Computed values

Compound; Case; Functional; Remark; Isotropic ¹⁷O hyperfine coupling a [MHz]; Axial ¹⁷O hyperfine coupling b (A∥ = a + 2b) [MHz]; Quadrupole coupling eQVzz/h of ¹⁷O [MHz]; Net spin on the atom (in its Voronoi cell) [electrons]
m-ZrO₂; Hᵢ–Si_Zr, charge 0, spin 1/2, about C1 symmetry, nucleus: O with 1 H at 1.00 Å and 3 Zr at 2.17 to 2.26 Å, 2.92 Å from the atom with the most spin; DD-PBE0 on HSE06 geometries; this charge is never the stable one; -65.0; -14.4; -5.59; 0.080